Simulation summary

Q: What does r2SCAN give for Bi1 Fe1 La2 O6 [#148]?
A: The largest local magnetic moment (spin contribution) is 4.089 Bohr magnetons.